compound & system & theory & remark & result \\
\hline
theta-Al2O3 & N_O-V_Al, charge +1, spin 1/2, on the Al site with 4 O at a mean 1.77 Å and the O site with 3 Al at a mean 1.83 Å, about C1 symmetry, nucleus: Al with 6 O at 1.85 to 2.00 Å, part of the defect, 2.73 Å from the atom with the most spin & DFT-HSE06 & the isotropic part lacks core polarization & principal ²⁷Al hyperfine value (smallest in size) -0.97 MHz; principal ²⁷Al hyperfine value (middle in size) -1.02 MHz; principal ²⁷Al hyperfine value (largest in size) 1.26 MHz \\
N diffusion along the coincidence interface of Mo(110) with Ti-terminated TiN(111) & near-coincidence 14:13 cell, rotated through 0.8°, TiN layer under 0.2% and -2.7% in-plane strain & DFT-r2SCAN & this method missed its lab check; an idealized interface & migration barrier of the interstitial N (along [-111]) 2.24 eV; migration barrier of the interstitial N (along [1-12]) 2.24 eV \\
reaction Ni(iPr-dad)2* → Ni(iPr-dad)* + iPr-dad* on Al/Ni-terminated NiAl(110) precovered with 21.9 Ni per nm² & 1.64 nm² cell, iPr-dad: 1,4-diisopropyl-1,4-diazabutadiene & RPBE//rev-vdW-DF2 & the barrier may be far too high, as the path may not begin at the reactant's lowest pose; may include the slab's own magnetism; the program warned about an electronic state; DFT didn't follow the whole path; the reactant is unbound in this method, so this means little & activation barrier from the adsorbed reactant 0.48 eV \\
clean anatase TiO2 (001) slab & etch step *TiCl2 + HCl(g) → *TiCl2-Cl + H (on 1 O) (HCl splitting its H-Cl bond; once the site has reacted with 2 HCl), 1.28 nm² surface cell & r²SCAN+rVV10 & not checked against measurements; the reference surface relaxed to a lower form; the surface is metastable, as it has a lower form & activation barrier (from the adsorbed state) 0.05 eV; transition-state energy (relative to the separated reactants) -0.25 eV; reverse barrier 0.56 eV; overall barrier (largest rise from any state to a later one) 0.05 eV \\